Computed values

Crystal	Space group	Case	Method	Remark	Result
a-InGaZnO (In:Ga:Zn = 2:1:1)	-	Zn atom (bonded to 4 O and 1 H; to 4 O without the defect; 1.88 Å from the defect) at an O vacancy holding one H (charge -1; as H on metal; the missing O was bonded to 3 In and 1 Zn; nearest metals In at 2.0 Å, In at 2.1 Å, Zn at 2.3 Å, In at 2.5 Å and Zn at 3.3 Å)	r2SCAN	not checked against measurements; a learned potential made the glass; it may ionize in a larger cell; metals trap two of the electrons, and in HSE06 such forms are almost never as stable as charge +1; includes a lasting rearrangement of the glass; without the cell's charged background, about 0.2 eV higher per unit of positive charge; with the core hole its sign may differ	Zn 1s binding energy shift without final-state effects, relative to the Zn average in the defect-free film 0.50 eV; Zn 1s binding energy shift without final-state effects, relative to the same atom in the absence of the defect 0.28 eV
Hf adatom on the Al-terminated (112) surface of tetragonal Al₃Hf (Strukturbericht D0_22)	-	most stable of the surface-atom displacements tried in the original surface cell	PBEsol	the same calculation in r2SCAN missed its lab check on pure metals' adatoms; its lowest form is Hf on Al's site plus Al adatom; a lower path may exist; no saddle was resolved above the path's highest minimum; the saddle point is unconfirmed	ETS − E(unreconstructed defect) for migration across [11-1] 0.55 eV
gas-phase reaction e + ScO(OH) → OH⁺ + ScO + 2e	-	-	CCSD(T)//ωB97X-D3(BJ)	not checked against measurements	thermochemical onset at 0 K 17.70 eV
aluminum	Fm-3m, cubic	cleavage through a sheet of Bi on Al sites in the (111) plane, Γ_Bi = 3.63 nm⁻² (1 per 4 primitive 2D cells), cell charge q = 0, cleaved between atomic planes spaced by 2.30 Å	PBEsol on rescaled r2SCAN geometries	the same calculation in r2SCAN missed its lab check; the guests' form in the crystal is probably only metastable	relaxed ΔW_sep per Bi atom (bulk-to-surface E_seg, negative if embrittling) -1.83 eV; relative change in relaxed cleavage energy compared with the pristine crystal -53.6 %
[ZrCl(OH)₃(H₂O)₂](aq) + H⁺(aq) + Cl⁻(aq) = [ZrCl₂(OH)₂(H₂O)₂](aq) + H₂O	-	-	ωB97M-V/SMD//B3LYP-D4 with no outer waters and a literature proton hydration energy	not checked against measurements, and ωB97M-V/SMD's mean absolute error on binding constants is 8.1 log units	logarithm of the equilibrium constant (log_10 K) at 25 °C 6.2; standard-state reaction Gibbs free energy (25 °C) -35.5 kJ/mol
gas-phase electron–SiBr₄ collision process yielding the SiBr₃⁺ fragment ion, a neutral Br atom and 2 free electrons	-	-	r2SCAN-D4//ωB97X-D3(BJ)	not checked against measurements	thermochemical onset at 0 K 11.36 eV
amorphous SiO₂ surface bearing 4.1 OH per square nanometre	-	etch step (*O)SiF3 + HF(g) + HF(g) → *OH + HF(g) + SiF4(g) (HF breaking the last Si-O back bond, with a second HF as the proton's relay; once the site has reacted with 1 HF), four-coordinate silicon site, initial bond distances 1.56, 1.57 and 1.57 Å to fluorine and 1.59 Å to oxygen, 1.45 nm² cell	r2SCAN+rVV10	not checked against measurements; one patch of a glass that a learned potential made; one site of one small amorphous model; the surface is metastable, as it has a lower form	co-adsorption energy of both molecules before reaction (negative if bound) -1.33 eV; ΔE (separated reactants → separated products) -0.16 eV; ΔE_rxn (separated reactants → adsorbed products, before desorption) -1.15 eV; total desorption energy of both volatile products 0.99 eV
CoCl(a) → Co(a) + Cl(a) dissociation step on the Co(0001) facet	-	-	harmonic transition-state theory on r2SCAN+rVV10//rev-vdW-DF2	the same calculation in rev-vdW-DF2 missed its lab check on barriers; the saddle has no imaginary mode on a rigid slab	log10 kf(200 °C) in s⁻¹ 11.4; log10 kf(300 °C) in s⁻¹ 11.5; log10 kf(400 °C) in s⁻¹ 11.6; log10 of the reverse reaction rate per site in s⁻¹ at unit coverages and 300 °C 10.6